Computed values

Crystal  Space group  Case  Functional  Remark  Result
H in place of one Cu atom 5.4 Å below the Cu(100) surface  -  H sits at the side of the vacancy, whose formation is included  rev-vdW-DF2  -  H height above the topmost atoms of the clean surface -7.08 angstrom; off-site relaxation distance of hydrogen 1.72 angstrom; shortest H–Cu distance 1.82 angstrom; atoms-in-molecules (AIM) charge of hydrogen -0.21 e; maximum relaxation distance of any host atom 0.03 angstrom
SiF₃-H Si-H oxidation by H₂O₂ with HCl, aqueous  -  stepwise oxidation mechanism, with 3 additional explicit waters, etchant as a preformed complex at 1 M  ωB97M-V/SMD//B3LYP-D4  this method missed its lab check; in ωB97M-V/SMD it lies below a neighboring minimum, so is no barrier from that side  ΔG at 25 °C from the separated reactants to the first transition state (Si–O bond formation with hydrogen transfer) 39.5 kJ mol⁻¹
gas-phase dissociation HNsBu2 → NsBu2 + H  -  parent molecule: di-sec-butylamine  CCSD(T)//ωB97X-D3(BJ)  not checked against measurements  D_0 3.92 eV
clean (111) surface of rhodium  -  band of the in-plane vibration of H bonded to three Rh (the lower in wavenumber of 2 such; one mode per cell) at the reacting site before the step Cl* + H* → HCl (earlier: HCl dissociates at a bond to H), cell covering 1.0 square nanometres  PBEsol  such values missed their lab check in r2SCAN+rVV10  harmonic frequency ω 781 cm-1
aqueous acid–base equilibrium [Ta(C₃H₂O₄)(C₃H₃O₄)(OH)₂(H₂O)] ⇌ H⁺ + [Ta(C₃H₂O₄)(C₃H₃O₄)(OH)₃]⁻  -  ligand, in any protonation state: malonate  PBE0-D3(BJ)/SMD//B3LYP-D4 with no outer waters and a literature proton hydration energy  the same calculation in ωB97M-V/SMD missed its lab check; the method's mean absolute error on like measurements is 4.1 log units  pK_a at 25 °C -4.4
low-cristobalite SiO₂(101) carrying 4.9 single (Q³) SiOH groups per 100 Å²  -  reaction Sn-O-H* + InMe3 → Sn-O-InMe2* + CH4 (next cycle's ligand exchange; following O-H* + SnCl4 → O-SnCl3* + HCl and then O-SnCl3* + H2O → O-SnCl2(OH)* + HCl and then O-SnCl2(OH)* + H2O → O-SnCl(OH)2* + HCl and then O-SnCl(OH)2* + H2O → O-Sn(OH)3* + HCl; the grafted Sn is bonded to one O and one OH of the surface), calculated in a cell of 1.63 square nanometers  HSE06-D3(BJ)//r²SCAN+rVV10  the starting surface has a lower form  calculated E_LUMO − E_HOMO of the thin slab before the step (surface states counted) 6.18 eV; energy of the slab's highest occupied state with respect to vacuum prior to reaction -8.82 eV; E_LUMO − E_vac of the slab before reaction -2.64 eV
near-interface V_Al, Si₃N₄ on the polar faces of Al₀.₂₅Ga₀.₇₅N  -  depth 1.4 Å in Al₀.₂₅Ga₀.₇₅N, interface 2 = N-polar (000-1) Al₀.₂₅Ga₀.₇₅N meeting Si₃N₄, 4 N nearest neighbours  HISS  one site in one model; includes a wider rearrangement of the stack; the same calculation in HSE06 missed its lab check  energy of the +3/+1 transition level relative to the valence-band edge of Al₀.₂₅Ga₀.₇₅N 1.51 eV; energy of the +1/-1 transition level relative to the valence-band edge of Al₀.₂₅Ga₀.₇₅N 2.38 eV
reaction Ir(cod)(Cp)* + H* → Ir(cod)* + CpH* on Ir(211) precovered with 5.5 H per nm²  -  1.82 nm² cell, cod: 1,5-cyclooctadiene  r²SCAN+rVV10//rev-vdW-DF2  the same calculation in rev-vdW-DF2 missed its lab check on clean surfaces' barriers; an adsorbate's ring lies on the surface, and has nearly left its metal; the barrier may be far too high, as the path may not begin at the reactant's lowest pose; the path may rise further; the barrier may be too low, as DFT didn't follow the whole path; only an estimate, as no saddle converged  E_a relative to separately adsorbed reactants 1.88 eV
amorphous gallium-zinc oxide (1:2 Ga:Zn)  -  O atom (bonded to 2 Ga and 1 Zn at 1.84 to 1.95 Å), defect-free quenched configuration #7  r²SCAN with semicore states  such values missed their lab check; a learned potential made the glass  C_Q (e²qQ/h) of ¹⁷O 4.53 MHz
P on Si's site with added H near the interface of pseudomorphic Si0.5Ge0.5 on Si(001)  -  z = 3.4 Å into Si, with z = 0 at interface 1  HSE06  one site in one model; the passivant doesn't stay bonded at the defect; its depth differs with its charge; not checked against measurements  binding energy (positive if bound) relative to interstitial H 6.8 Å into the Si (Fermi level at the VBM of Si0.5Ge0.5) 0.05 eV; binding energy (positive if bound) relative to interstitial H 6.8 Å into the Si (Fermi level at mid-gap of Si0.5Ge0.5) 0.58 eV; binding energy (positive if bound) relative to interstitial H 6.8 Å into the Si (Fermi level at the CBM of Si0.5Ge0.5) 0.58 eV
H⁺ release from aqueous [Ru(H₂PO₄)₂(H₂O)₄]⁺ to form dissolved [Ru(H₂PO₄)₂(OH)(H₂O)₃]  -  ligand, in any protonation state: phosphate  PBE0-D3(BJ)/SMD//B3LYP-D4 with no outer waters and a literature proton hydration energy  the same calculation in ωB97M-V/SMD missed its lab check; the method's mean absolute error on like measurements is 4.1 log units  pK_a at 25 °C 1.9
wurtzite GaN  P63mc  Fe on Ga's site next to Ge on Ga's site, charge 0, spin 2, about C1 symmetry, nucleus: N with 1 Ge at 1.83 Å, 2 Ga at 1.95 Å and 1 Fe at 2.10 Å, 2.1 Å from the atom with the most spin  r²SCAN on HSE06 geometries  -  quadrupolar coupling constant C_Q for nitrogen-14 -1.71 MHz; integrated spin magnetization in the atom's Voronoi volume 0.061 electrons
alpha-Al2O3  R-3c  Mg on Al's site next to Zr on Al's site, charge +1, spin 1/2, about C1 symmetry, nucleus: Al with 6 O at 1.85 to 1.96 Å, 1.94 Å from the atom with the most spin  PBEsol on HSE06 geometries  the isotropic part lacks core polarization  isotropic ²⁷Al HFCC -10.8 MHz; ²⁷Al anisotropic hyperfine constant b (A∥ = a + 2b) 0.56 MHz
zinc-blende GaAs  F-43m  O–vacancy complex (OAs–VAs), total magnetization (μB): 1 for q = +1, 0 for q = 0, metastable minimum for q = +1  r2SCAN  one charge is never the lowest (negative U); one vibration describes it poorly; such values missed their lab check  effective phonon frequency ħΩ for charge state +1 in the +1/0 configuration coordinate diagram 8 meV; Huang–Rhys factor in charge state 0, starting from the geometry of charge state +1 28; effective phonon frequency ħΩ for charge state 0 in the +1/0 configuration coordinate diagram 10 meV; photoluminescence linewidth at 0 K for recombination of a conduction-band electron with the defect in charge state +1 0.06 eV
tungsten-doped anatase TiO₂ (I41/amd), 6.25% Ti-site substitution, 1.8×10²¹ cm⁻³  -  periodic dopants in the neutral charge state, lattice vectors of the r2SCAN-relaxed undoped host, spin-orbit effects omitted  r2SCAN  not checked against measurements  Fermi energy above the conduction band edge for jellium doping of the pure host to the same electron density 0.620 eV
amorphous Ga2O3  -  O atom (bonded to 3 Ga at 1.90 to 1.92 Å), defect-free, quenched sample 5  r²SCAN with semicore states  such values missed their lab check; a learned potential made the glass  C_Q (e²qQ/h) of ¹⁷O 5.13 MHz
C  Fd-3m  Ge on C's site next to a vacancy of C, charge 0, spin 1, about D3d symmetry, nucleus: C with 4 C at 1.54 to 1.56 Å, 2.46 Å from the atom with the most spin, mean of 6 alike  HSE06  -  isotropic ¹³C hyperfine coupling constant 5.09 MHz; dipolar ¹³C hyperfine coupling constant T (A∥ = a_iso + 2T) 1.17 MHz; integrated spin magnetization in the atom's Voronoi volume 0.016 electrons; spin-up minus spin-down s occupation in the atom's PAW sphere 0.002 electrons; integrated p spin density inside the atomic PAW sphere 0.011 electrons
NbSi₂  P6₂22  freestanding 0.48-nm-diameter nanowire oriented along the [0001] direction, wire stoichiometry Nb₃Si₅, 8-atom 1D unit cell, alternative spin state, summed moment 0.09 μB/cell, max. local moment 0.2 μB  r2SCAN  partly reconstructed from the ideal cut  E − E(nonmagnetic) per 8-atom cell -0.005 eV
InGaZnO₄  P2/m  Si–F complex (Si_Ga–Fᵢ), ordered-cation model, N↑ − N↓ equivalent to 1 μB at q = +1 and 0 μB at q = 0, q = 0 not in its lowest-energy configuration but a metastable one  HSE06  the same atoms are lower as another defect; from an extrapolated curve; such values missed their lab check  Franck–Condon energy E_FC in final charge state +1, from the ground-state geometry of initial charge state 0 1.08 eV
Ru  Fm-3m  [111] compression with full transverse and shear relaxation  r2SCAN  past the first instability in r2SCAN  stored elastic energy at 6% strain in compression 108.3 meV atom⁻¹; stored elastic energy at 8% strain in compression 199.2 meV atom⁻¹; stored elastic energy at 10% strain in compression 319.8 meV atom⁻¹; stored elastic energy at 12% strain in compression 469.9 meV atom⁻¹; stored elastic energy at 14% strain in compression 644.7 meV atom⁻¹; stored elastic energy at 15% strain in compression 737.6 meV atom⁻¹
2H-AlN  -  Be–Ti complex (BeAl–TiAl), minimum-energy configuration at every charge state  HSE06  not checked against measurements  lowest principal value of the force dipole tensor at defect charge q = 0 (positive when it dilates the crystal) -4.5 eV; intermediate eigenvalue of the elastic dipole tensor in charge state 0 (positive for lattice expansion) -1.9 eV; highest principal component of the elastic dipole tensor, P_max (charge state 0, positive for expansion of the host) -1.3 eV
diamond cubic Si  Fd-3m  In–S complex (InSi–SSi), charge 0, spin 1/2, about C3v symmetry, nucleus: Si with 4 Si at 2.36 to 2.37 Å, 5.87 Å from the atom with the most spin, mean of 6 alike  PBEsol on HSE06 geometries  probably depends on the cell's size; the isotropic part lacks core polarization  ²⁹Si isotropic hyperfine coupling constant -20.2 MHz; ²⁹Si dipolar hyperfine coupling T (A∥ = a_iso + 2T) -0.46 MHz
1L-WSe₂  -  one impact of a neutral 15 eV Ar atom, normal incidence, impact line 0.51 Å from a top Se atom and 1.48 Å from a W atom 1.7 Å below the top, slab at 0 K  r²SCAN molecular dynamics  one trajectory, not a mean  maximum depth d_max of Ar below the topmost host atom (negative above it) -1.42 angstrom; minimum projectile–Se separation during the impact 1.78 angstrom; maximum recoil energy of any Se target atom 6.15 eV; maximum recoil energy of any W target atom 3.14 eV
amorphous In-Ga-Zn oxide (In:Ga:Zn = 5:1:3)  -  nearest metal to an H on metal at interstitial H (charge -1)  HSE06 on r²SCAN geometries  such values missed their lab check; a learned potential made the glass; some sites include a lasting rearrangement of the glass; most sites probably have a lower form  zinc-67 quadrupolar coupling magnitude C_Q averaged across 11 sites where the atom is zinc 18.5 MHz; smallest absolute ⁶⁷Zn NQCC (C_Q) of 11 sites with Zn in that position 8.6 MHz; max abs(C_Q) of ⁶⁷Zn over 11 sites where the atom is Zn 33.4 MHz; standard deviation (1σ) of the magnitude of the ⁶⁷Zn quadrupolar coupling constant C_Q over 11 Zn sites 6.8 MHz; ⁶⁷Zn quadrupole coupling constant magnitude C_Q averaged over the 4 sites where the ⁶⁷Zn bonds to 3 O and 1 H 16.4 MHz; ⁶⁷Zn quadrupole coupling constant magnitude C_Q averaged over the 7 sites where the ⁶⁷Zn bonds to 4 O and 1 H 19.7 MHz